Computed values

Ga3NP2 in I-4m2, #119, -3% uniaxial strain along [001], other dimensions held by HSE06 -> calculated Eg^dir 1.288 eV
Ge7C in Cm, #8 by SevenNet-0 (machine-learned potential) (remark: doubtful: it relaxed to a cell whose proportions differ from the given one's by over 8%) -> cell volume per atom 19.8 Å^3/atom
Eu2Fe4AsP3 in Amm2, #38 by PBEsol -> spin polarisation of the electronic states near the Fermi level 49.15 %, polycrystalline shear modulus in the Voigt-Reuss-Hill approximation 83.29 GPa, Hill Young's modulus EH 198.4 GPa, largest local magnetic moment (spin contribution) 6.658 μ_B, Poisson's ratio (Hill) 0.191, polycrystalline longitudinal sound velocity 5.275 km s⁻¹
tetragonal lead(II) titanate, +2% biaxial strain in the (110) plane by GW (G0W0@HSE06) -> calculated Eg^dir 4.323 eV
AgNi2VS4 in P-42m, #111 by r2SCAN -> unit-cell edge length a 5.337 Å, cell parameter along the c axis 5.811 Å, mass density 4.058 g/cc, mean distance to the closest neighbouring atom 2.254 Å, minimum distance from Ni to its nearest neighbors 2.224 Å, distance from Ni to its farthest first-shell neighbor 2.224 Å
In3GaN2Sb2 in C2/m by r2SCAN -> calculated band gap 0.00 eV
FrCs4HBr4 in I4/m by PET-MAD-S 1.6 (machine-learned potential) (remark: without LO-TO splitting) -> maximum zone-center phonon frequency (no LO-TO splitting) 391 cm^-1
CoPt2Cu3 in Cmcm by MACE-MPA-0 (machine-learned potential) -> cell volume per atom 13.2 Å^3/atom
Ta3Nb4 in I4/mmm, -1.6% biaxial strain in the (001) plane by PET-OMAD-S (machine-learned potential) -> min. optical phonon freq. at Γ (imag. as negative) 39.43 cm^-1
Ba2MnZn2Sb2O2 in I4/mmm, #139 by PBEsol+DMFT -> largest persistent d-electron local moment in the paramagnet 4.710 μ_B, largest unscreened (instantaneous) d-shell local moment 4.738 μ_B
Sn4RuP4 in P1 by PBEsol -> K0 91 GPa
TiAu2 in I4/mmm, #139, +1.6% uniaxial strain along [100] by MACE-MPA-0 (machine-learned potential) -> min. optical phonon freq. at Γ (imag. as negative) 110.4 cm^-1